First-principles data

| Crystal | Symmetry | Theory | Enthalpy of formation [eV/atom] |
|---|---|---|---|
| Al3 C1 Ti5 | P6_3/mcm | DFT (r2SCAN) | -0.50 |
| Ba1 Cl1 Sb1 Sr1 | R3m | SevenNet-0 (machine-learned potential) | -1.61 |